Calculated properties

formula; symmetry; case; method; largest spin moment on one atom [μB]
TiNiGe; F-43m; same cell size and shape as TiNiSn; GGA-PBEsol; 0.000